crystal, space group, observed, method, result
ScAl6GaN8, P3m1, -, DFT-LDA, calculated smallest direct gap 2.922 eV
ZnS, P3m1, "ZnS (sphalerite, F-43m): band gap = 3.6 eV", HSE, calculated smallest direct gap 3.396 eV
TaLuSe₄, "P2/c, #13", -, WC, calculated smallest direct gap 0.513 eV
PbZrO3, Amm2, -, HSE, calculated smallest direct gap 3.985 eV; median ħω of optical transitions 8.072 eV